When SiC (P63mc) (4H polytype, in shear on (11-20) along [0001], other stresses relaxed) is calculated with DFT (PBEsol), the true shear stress (at 21% shear strain) is 29.6 GPa, the true shear stress (at 24.5% shear strain) is 33.0 GPa, the true shear stress (at 28% shear strain) is 35.7 GPa and the true shear stress (at 31.5% shear strain) is 37.6 GPa.

When a single molybdenum adatom at an A-type step, with its square microfacet, on Ir(111) is calculated with r2SCAN+rVV10 (remark: this method missed its lab check on barriers), the hopping barrier on the upper terrace is 0.587 eV, the hopping barrier along the step's foot is 1.258 eV, the barrier for descending the step by a hop, from its upper edge is 0.889 eV, the Ehrlich-Schwoebel barrier by a hop (descent saddle less terrace saddle) is 0.195 eV, the barrier for descending the step by exchange, from its upper edge is 0.594 eV and the Ehrlich-Schwoebel barrier by exchange (descent saddle less terrace saddle) is -0.101 eV.

When RhSi (Pnma) (r2SCAN structure, axes b < a < c) is calculated with r2SCAN with spin–orbit coupling, the mean Fermi velocity is 3.62 ×10⁵ m/s.

When an N atom (in C8H20HfN2; bonded to 2 C and Hf, and to Hf of the surface) of the adsorbed product of the step O-H* + O-Hf(NEt2)3* → (O)2Hf(NEt2)2* + HNEt2 (earlier: Hf(NEt2)4 binds at O-H and loses NEt2 as HNEt2) on OH-terminated m-HfO<sub>2</sub>(-111) (terminal OH: 2.3 nm⁻², bridging OH: 2.3 nm⁻²) (coverage 0.76 per nm²) is calculated with r2SCAN+rVV10 (remark: the product may have lower forms), the shortest bond length N-C is 1.47 Å, the longest bond length N-C is 1.49 Å, the bond length N-Hf is 2.26 Å, the bond length N-Hf (to the surface) is 2.33 Å and the height above the adsorbate-free surface's top heavy atom is 0.7 Å.

When the reaction RuCpEt(CO)2 → Ru(C5H5)Et(CO)* + CO* (RuCpEt(CO)2 = dicarbonyl(cyclopentadienyl)(ethyl)ruthenium) at a full inhibitor layer of bis(dimethylamino)dimethylsilane (bound by SiMe2(NMe2)2 → SiC6H17N2* + ½ H2; 1.9 per nm²), less one molecule per cell, on bare Ru(0001) (1.57 nm² cell) is calculated with rev-vdW-DF2//r2SCAN+rVV10 (remark: not checked against measurements), the reaction energy (from the separated reactants to the adsorbed products) is -2.73 eV.

When the Σ85 (760)[001] symmetric tilt grain boundary in fcc Cu is calculated with RPBE (remark: the same calculation in r2SCAN missed its lab check; a lower structure may exist; may depend on the cell's size), the grain boundary energy is 0.384 J/m².

We ran harmonic transition-state theory on r2SCAN+rVV10//rev-vdW-DF2 on the reaction Ti(NH3)CpCl3* → TiCpCl3* + NH3* on N/Ti-terminated TiN(100) (remark: the same calculation in rev-vdW-DF2 missed its lab check on barriers) and found that its log10 of the forward rate constant in s⁻¹ (200 °C) is 10.3, its log10 of the forward rate constant in s⁻¹ (300 °C) is 10.8, its log10 of the forward rate constant in s⁻¹ (400 °C) is 11.1 and its log10 of the backward rate constant in s⁻¹ (300 °C, per site at unit coverages) is 10.0.

When solid W(C6H9)(C5H5)(CO)2 (C6H9 has SMILES C1=CCCC[CH-]1) (molecular crystal, space group P21/c, 4 formula units per primitive cell, hypothetical packing copied from the Cr analogue) is calculated with r2SCAN-D4//rev-vdW-DF2 (remark: the same calculation in rev-vdW-DF2 missed its lab check on differences between like compounds), the static sublimation energy (no vibrations) is 103.8 kJ/mol, the sublimation enthalpy at 298 K (estimated as the static energy minus 2RT) is 98.8 kJ/mol and the D4 dispersion part of the static sublimation energy is 60.9 kJ/mol.